First-principles data

PET-OMat-S (machine-learned potential) gives TaCu (R3̄m, no. 166) an atomic volume of 15.6 Å3/atom.
DFT-PBEsol gives InCuGa₂O₄ (P6̄m2, no. 187) (-0.8% biaxial strain in the (10-10) plane) a lattice parameter c of 12.15 Å, a mass per unit volume of 6.777 g/cm³, a mean NN distance of 1.961 Å, a minimum first-shell distance around O of 1.832 Å, a longest O–neighbour distance in the first coordination sphere of 2.234 Å and a lattice strain Δd/d_0 of the (101̄0) planes of 0.541 %.
WC predicts that Fe3Co (Imm2) (remark: doubtful) has an atomic volume of 9.9 Å3/atom.
HSE06@PBE predicts that tetragonal perovskite KNbO₃ (-0.8% biaxial strain in the (001) plane) has a calculated VBM–CBM gap of 3.55 eV.
HSE06@PBE gives SrSnSe₃ (Pnma, no. 62) a calculated VBM–CBM gap of 0.84 eV.
DFT (LDA) predicts that PbSi₂C₂Sn (P3m1, no. 156) (-1.2% uniaxial strain along [0001]) (remark: doubtful) has a DOS within ~0.4 eV of E_F of 0.259 states/eV per atom.
DFT-PBE predicts that GeSi5N8 (Pm) (-0.75% uniaxial strain along [001]) has an atomic volume of 10.9 Å3/atom.
PBE0 predicts that Tl₄Cl₇ (R3̄m, no. 166) (at 4 GPa) has a calculated direct band gap of 3.447 eV.
PET-OMat-S (machine-learned potential) gives Be₁₂Hf (I4/mmm, no. 139) a ΔE_f of -0.18 eV atom⁻¹.
DFT-r2SCAN predicts that fluorite-type PtGa2 (Fm-3m) (-0.8% biaxial strain in the (001) plane) (remark: without LO-TO splitting) has a highest optical phonon frequency at Γ of 171 1/cm.
DFT-PBE predicts that Ga₃Al₃AsP₅ (P1, no. 1) (at 1.5 GPa) has a cell parameter a of 5.511 Å, a b of 6.744 Å, a lattice parameter c of 7.791 Å, a mass per unit volume of 3.442 g/cm³, a mean NN distance of 2.374 Å and a minimum first-shell distance around Al of 2.365 Å.
PBE+D3 gives half-Heusler LiZnN (+1.6% biaxial strain in the (110) plane, other dimensions held) a min. optical phonon freq. at Γ (imag. as negative) of 300.9 1/cm.
rev-vdW-DF2 predicts that WZrSe₄ (P3m1, no. 156) has a mass per unit volume of 7.186 g/cm³, a mean NN distance of 2.625 Å, a cell parameter a of 3.552 Å, a lattice parameter c of 12.50 Å and an avg. NN distance at the Zr site (6 neighbors) of 2.663 Å.
MACE-MPA-0 (machine-learned potential) gives Pb3ZrTi2S9 (P-3m1) (remark: without LO-TO splitting) a highest optical phonon frequency at Γ of 456 1/cm.
DFT-PBEsol predicts that a free-standing 2D crystal of WSSe (+1.6% biaxial strain in its plane) (remark: without LO-TO splitting) has a highest optical phonon frequency at Γ of 412 1/cm.
PBE+U gives RbAg7Fe2O6 (C2/m) a magnetization M of 0.00 Bohr magnetons per atom.